First-principles data

Ru(0001), with a full layer of H in fcc hollows, surface Ru atom (bonded to 2 H and 9 Ru; level with the adsorbate-free surface's top heavy atom; one of 3 alike) beside reacted Hf(NEtMe)4 (turned into C12H33HfN4 (with H from the slab, with no bond to the surface)), coverage 0.63 per nm² / PBEsol ΔSCF on r2SCAN+rVV10 geometries (remark: its lab check passed, but had no case like this; other products may be lower) / Ru 3d5/2 core-level binding energy relative to E_F (calibrated against one experimental peak) 279.73 eV / ruthenium 3d5/2 core-electron binding energy shift (ΔCEBE) from the same level in the substrate -0.26 eV